* Fe2SrP2 (space group I4/mmm, #139): GGA-PBE (remark: doubtful: it includes the strain energy of another functional's geometry) formation energy -0.8 eV per atom
* NiMnTb3B6 (space group P63/m, #176): GGA-PBE formation energy -0.3 eV per atom